{"formula": "a C dangling bond (backed by three Si) near the interface of SiO2 on the polar faces of 4H-SiC (model 4)", "case": "1.0 Å into the 4H-SiC from interface 2, the C face, (000-1), of 4H-SiC against SiO2", "xc": "HSE06", "remark": "one site in one model; this method failed its lab check", "vertical level above valence band of 4H-SiC (charge 0 to -1) [eV]": 2.26, "relaxation energy after the vertical transition (charge 0 to -1) [eV]": 0.59, "vertical level above valence band of 4H-SiC (charge -1 to 0) [eV]": 1.08, "relaxation energy after the vertical transition (charge -1 to 0) [eV]": 0.59, "mass-weighted displacement ΔQ between the charge states (0/-1) [amu^½ Å]": 1.3}
{"formula": "bare NiSi (010) substrate (Pnma axes, b < a, c)", "case": "N atom (bonded to 2 C and Si, and to Si of the surface) of intact adsorbed SiMe3(NMe2), coverage 0.89 per nm²", "xc": "PBEsol ΔSCF on r2SCAN+rVV10 geometries", "remark": "its lab check passed, but had no case like this; the thin slab distorts; the surface is metastable, as it has a lower form", "core-level N 1s binding energy (from the Fermi level, calibrated to one measured line) [eV]": 400.37}
{"formula": "the aqueous cleavage of the In-Sb bond of InCl2(H2O)-SbH2 (a cluster model of InSb) by HCl", "case": "3 further explicit waters, etchant at 1 mol/L, its parts already together, a path on which the metal first binds the new group", "xc": "B3LYP-D4/C-PCM", "remark": "this method missed its lab check; the metal has fewer neighbors than in many solids, so may react far more easily than its film; the metal may hold too few waters; ωB97M-V's barriers on metals are below measured ones", "Gibbs energy rise at 25 °C (between the two points that set ωB97M-V's barrier) [kJ/mol]": 80.7}
{"formula": "amorphous In-Zn oxide (In:Zn = 1:2)", "case": "O atom (neighbours Zn at 2.04 Å (which has 4 O), In at 2.11 Å (5 O), In at 2.19 Å (5 O), In at 2.33 Å (6 O)), defect-free, quenched sample 2", "xc": "HSE06 ΔSCF on r2SCAN geometries", "remark": "not checked against measurements; a learned potential made the glass", "core-level O 1s binding-energy shift (relative to its element's mean in the defect-free film) [eV]": 0.02}
{"formula": "the gas-phase dissociation Zn(tBu) → Zn + tBu", "xc": "CCSD(T)//ωB97X-D3(BJ)", "remark": "not checked against measurements", "bond dissociation energy at 0 K [eV]": 0.43}
{"formula": "gaseous MoCpF", "case": "name: (cyclopentadienyl)fluoromolybdenum", "xc": "B2GP-PLYP-D3(BJ)//ωB97X-D3(BJ)", "remark": "not checked against measurements", "vertical ionization energy [eV]": 6.80, "adiabatic ionization energy [eV]": 6.66}
{"formula": "bare Mo(110)", "case": "C atom (in C10H14CuO4; bonded to O and 2 C, and to 2 Mo of the surface) of the adsorbed product of the step Cu(acac)2 → Cu(acac)* + acac*, coverage 0.89 per nm²", "xc": "PBEsol ΔSCF on r2SCAN+rVV10 geometries", "remark": "not checked against measurements; the product may have lower forms", "core-level C 1s binding-energy shift (relative to C bonded to 4 H in gaseous CH4, after adding the adsorbate-free surface's work function) [eV]": -0.39}
{"formula": "reaction of OH⁻ with Ge(GeH3)(OH)2-H (a germanium cluster model) in water that breaks the Ge–H bond", "case": "3 further explicit waters, etchant at 1 mol/L, associative path", "xc": "ωB97M-V/SMD//B3LYP-D4", "remark": "this method missed its lab check", "Gibbs energy of the product complex relative to the separated reactants (25 °C) [kJ/mol]": -8.1}